DFT results

Within r²SCAN+rVV10, a neutral 180° wall between polar domains in SnS-structured monolayer SnGeTe<sub>2</sub> (top Ge–Te, bottom Sn–Te) (domain period of 10 cells (two walls), walls started on rows of upper-side metal atoms) (remark: not checked against measurements; the wall may be at a saddle, and functionals differ widely) is found to have a domain-wall energy per unit length (negative when stripes are favoured) of 64.48 meV/Å, a DW width, steepest-gradient estimate between rows of 7.7 angstrom and a maximum polar displacement between domain walls normalized to the single-domain value of 1.01.
an uncharged 180° domain wall in an NbOI2-type monolayer of NbOClBr (Cl above, Br below) (started within a pair of chains, two walls per 2 cells) was studied in DFT-LDA (remark: not checked against measurements; the wall may be at a saddle, and functionals differ widely), where its domain-wall energy per unit length (negative when stripes are favoured) equals 0.10 meV/Å and its maximum polar displacement between domain walls normalized to the single-domain value equals 0.62.
an uncharged 180° domain wall in an NbOI2-type monolayer of NbOClI (Cl above, I below) (started within a pair of chains, two walls per 2 cells) was studied in r²SCAN+rVV10 (remark: not checked against measurements; the wall may be at a saddle, and functionals differ widely), where its domain-wall energy per unit length (negative when stripes are favoured) equals 0.36 meV/Å and its maximum polar displacement between domain walls normalized to the single-domain value equals 0.97.